Computed values

According to r2SCAN+U, K3Ni2AsO6 [C2/m] has a net magnetic moment of 0.0 μB/atom.